Calculated properties

* Ti$_2$Si$_2$O$_7$ (C2/m, No. 12), +1.5% [010] uniaxial strain: MACE-MPA-0 (machine-learned potential) E$_{strained}$ − E$_{unstrained}$ 0.805 meV atom⁻¹, stress along the uniaxial loading direction (positive for tension) 1.583 GPa
* 15R-ZnS (R3m, No. 160), ε$_{biax}$ = +4.5% in the (0001) plane: Stillinger-Weber (force field) E$_{strained}$ − E$_{unstrained}$ 25.71 meV atom⁻¹, direction-averaged in-plane stress σ$_{ip}$ (positive for tension) 5.176 GPa
* α-Bi$_2$O$_3$, +4.5% biaxial strain in (001), no Poisson relaxation: SevenNet-l3i5 (machine-learned potential) E$_{strained}$ − E$_{unstrained}$ 18.15 meV atom⁻¹, direction-averaged in-plane stress σ$_{ip}$ (positive for tension) 3.142 GPa
* C40 CrSi2 (P6222), +2% uniaxial strain along [11-20], other dimensions held: PET-MAD-S 1.6 (machine-learned potential) E$_{strained}$ − E$_{unstrained}$ 5.533 meV atom⁻¹, stress along the uniaxial loading direction (positive for tension) 7.450 GPa
* ordered Ga$_{0.5}$Al$_{0.5}$P$_{0.5}$As$_{0.5}$ (P3m1, No. 156), ε$_{biax}$ = +3% in the (0001) plane: GFN1-xTB (tight binding) E$_{strained}$ − E$_{unstrained}$ 16.76 meV atom⁻¹, direction-averaged in-plane stress σ$_{ip}$ (positive for tension) 3.823 GPa
* GaIn$_4$Au$_3$Ba$_2$ (P-4m2, No. 115), -1.5% biaxial strain in (100), no Poisson relaxation: PBEsol (remark: doubtful) E$_{strained}$ − E$_{unstrained}$ 5.923 meV atom⁻¹
* ordered In$_{0.375}$Ga$_{0.125}$Al$_{0.5}$Sb$_{0.125}$As$_{0.875}$ (Pm, No. 6), +3.6% biaxial strain in (100), no Poisson relaxation: PBEsol E$_{strained}$ − E$_{unstrained}$ 26.81 meV atom⁻¹, direction-averaged in-plane stress σ$_{ip}$ (positive for tension) 4.370 GPa
* ordered Zr$_{0.75}$Ti$_{0.25}$Se$_2$ (Cmmm, No. 65), +1.5% [010] uniaxial strain: SOGGA E$_{strained}$ − E$_{unstrained}$ 2.363 meV atom⁻¹, stress along the uniaxial loading direction (positive for tension) 2.058 GPa
* RhAuO$_2$ (R-3m, No. 166), +1.8% shear deformation between [1-100] and [0001]: SevenNet-l3i5 (machine-learned potential) E$_{strained}$ − E$_{unstrained}$ 0.419 meV atom⁻¹, stress in shear 0.564 GPa
* CsCuAs (C2/m), -0.5% biaxial strain in the (100) plane: HSE06 (remark: doubtful: the k-mesh, or the interpolation on it, may be too coarse) E$_{strained}$ − E$_{unstrained}$ 0.352 meV atom⁻¹, direction-averaged in-plane stress σ$_{ip}$ (positive for tension) -0.330 GPa
* CsIO$_3$ (R3m, No. 160), ε$_{biax}$ = -0.8% in the (0001) plane: PBEsol E$_{strained}$ − E$_{unstrained}$ 0.584 meV atom⁻¹, direction-averaged in-plane stress σ$_{ip}$ (positive for tension) -0.498 GPa
* ordered In$_{0.25}$Al$_{0.5}$Ga$_{0.25}$Sb$_{0.75}$As$_{0.25}$ (Pm, No. 6), +2% biaxial strain in (001), no Poisson relaxation: SG4 E$_{strained}$ − E$_{unstrained}$ 8.470 meV atom⁻¹, direction-averaged in-plane stress σ$_{ip}$ (positive for tension) 2.307 GPa